Computed values

Q: What does r²SCAN give for the (001) surface plane of WCaF₆ (#225) (12.6 Å thick layer)?
A: The surface energy is 0.27 J/m².

Task: estimate the r2SCAN+SOC result for the (10-11) surface of Au8AgZn6 (R-3) (11.9 Å film) (remark: doubtful: it includes the strain energy of another functional's geometry).
Answer: surface energy 0.68 J/m²

Q: What does r2SCAN+rVV10 give for the (010) surface plane of W₂SrO₆ (#12) (17.6 Å thick layer)?
A: The surface energy is 1.20 J/m².

Task: estimate the HISS+SOC result for the (11-20) surface of BaTiF6 (R-3m) (3.7 Å film) (remark: doubtful: it includes the strain energy of another functional's geometry).
Answer: surface energy 0.25 J/m²

Task: estimate the r²SCAN result for the (100) surface plane of CuFrO₂ (#63) (5.5 Å thick layer).
Answer: surface energy 0.15 J/m²

Task: estimate the HSE result for the (100) surface plane of Ag₅Au₃ (#119) (6.1 Å thick layer) (remark: doubtful: it includes the strain energy of another functional's geometry).
Answer: surface energy 0.92 J/m²

Task: estimate the GGA-PBEsol result for the (010) surface plane of Ru₃TiP₂ (#26) (13.6 Å thick layer).
Answer: surface energy 2.53 J/m²

Q: What does optPBE-vdW give for the (10-10) surface of Y3PtIn3Sn2 (P-62m) (13.0 Å film) (remark: doubtful: it includes the strain energy of another functional's geometry)?
A: The surface energy is 0.69 J/m².

Q: What does BEEF-vdW give for the (001) surface plane of Zn₃Y (#62) (14.9 Å thick layer) (remark: doubtful: it includes the strain energy of another functional's geometry)?
A: The surface energy is 1.22 J/m².

Task: estimate the r²SCAN result for the (010) surface of IrPdSi2 (P21/m) (7.0 Å film).
Answer: surface energy 1.95 J/m²

Q: What does PET-OMat-S (machine-learned potential) give for the (110) surface of CaYS2 (P4/mmm) (11.0 Å film)?
A: The surface energy is 0.48 J/m².

Q: What does GGA-PBEsol give for the (101) surface plane of Al₄CuRu (#123) (13.4 Å thick layer)?
A: The surface energy is 1.36 J/m².

Task: estimate the r²SCAN result for the (010) surface plane of GeSiC (#8) (5.0 Å thick layer).
Answer: surface energy 1.37 J/m²

Task: estimate the GGA-PBEsol result for the (101̄0) surface plane of YLi₃As₂ (#164) (10.9 Å thick layer).
Answer: surface energy 1.26 J/m²

Q: What does MACE-MPA-0 (machine-learned potential) give for the (001) surface of CaMgIn (Pnma) (4.4 Å film)?
A: The surface energy is 0.67 J/m².

Q: What does HISS give for the (112̄0) surface plane of CoLa₂Si (#160) (10.1 Å thick layer) (remark: doubtful: it includes the strain energy of another functional's geometry)?
A: The surface energy is 0.93 J/m².

Q: What does r²SCAN give for the (110) surface plane of Ni₄Co (#87) (7.8 Å thick layer)?
A: The surface energy is 2.70 J/m².

Q: What does AM05 give for the (101̄0) surface plane of SnPtCa (#189) (19.1 Å thick layer) (remark: doubtful: it includes the strain energy of another functional's geometry)?
A: The surface energy is 1.09 J/m².

Q: What does HSE give for the (101) surface of SrRh2Sn2 (I4/mmm) (12.3 Å film) (remark: doubtful: it includes the strain energy of another functional's geometry)?
A: The surface energy is 1.20 J/m².

Task: estimate the r²SCAN result for the (100) surface plane of RhTi₇ (#71) (7.7 Å thick layer).
Answer: surface energy 2.10 J/m²

Q: What does DFT-LDA give for the (112̄0) surface plane of LaSeF (lanthanum fluoride selenide) (#194) (4.2 Å thick layer) (remark: doubtful: it includes the strain energy of another functional's geometry)?
A: The surface energy is 0.71 J/m².

Q: What does PET-OMat-S (machine-learned potential) give for the (010) surface plane of Ga₂RuMg (#14) (11.1 Å thick layer)?
A: The surface energy is 1.38 J/m².

Q: What does r²SCAN give for the (001) surface plane of AlCu₂ (#141) (22.2 Å thick layer)?
A: The surface energy is 1.59 J/m².

Task: estimate the r2SCAN+D3(BJ)-ATM result for the (110) surface plane of ordered Sc₀.₅In₀.₂₅Al₀.₂₅N (#123) (8.9 Å thick layer).
Answer: surface energy 1.20 J/m²